Simulation summary

Within harmonic phonons in HSE06 (as a correction to r2SCAN's), LiBa₂NpO₆ (space group I4/m) (element: Np) is found to have a HSE06 rms displacement of Np along one axis at 0 K of 0.0278 angstrom and a HSE06 rms displacement of Np along one axis at 298 K of 0.083 angstrom.

MnO(H₂AsO₄)(OH) (space group P2₁) was studied in r2SCAN+rVV10 (remark: the magnetic order is undecided), where its maximum local magnetic moment equals 2.49 Bohr magnetons, its magnetisation μ0M equals 0.33 T and its E(lowest non-FM order) − E(FM) equals 0.0 meV per magnetic atom.

Pt₃Be₄ (space group I4/mmm) (wavelength: 633, thickness: 10) was studied in r2SCAN+rVV10, from the optical spectrum, where its conduction-electron plasma energy equals 5.60 eV.

MgZnO2 (space group P4/mmm) was studied in r²SCAN, where its electron effective mass equals 0.27 mₑ.